DFT results

substrate-free Hf0.5Zr0.5O2 film with a thickness of 6 cation layers, cut parallel to the (111) plane of the polar Pca21 crystal, polar axis c, Hf and Zr in alternate planes, with 1 × (OH⁻ added on the positive face and H⁺ added on the negative face), doped with 1 La for Hf and 1 interstitial H per 45 Å² cell, dopants in the middle layers
functional: r2SCAN+rVV10
remark: not checked against measurements
energy of solution of hexagonal La2O3 with uptake of H2O and formation of monoclinic HfO2: 0.408 eV per La